DFT results

r²SCAN predicts that Sc7Si6S (space group No. 59) has a compression modulus of 107 GPa. r²SCAN predicts that Tb2Tc3Ga (space group No. 194) has a compression modulus of 152 GPa.